Calculated properties

According to HSE06 hybrid DFT, N on O's site next to Si on La's site in hexagonal La2O3 [P-3m1] (charge -1, spin 1/2, on the O site with 4 La at a mean 2.39 Å, about C1 symmetry, nucleus: La with 7 O at 2.41 to 2.94 Å, with the most spin) (remark: this charge is never the stable one; the cell is far too small for this state; the isotropic part lacks core polarization) has an isotropic hyperfine constant a_iso of ¹³⁹La of 36.3 MHz and a b(¹³⁹La) (A∥ = a_iso + 2b) of 10.9 MHz.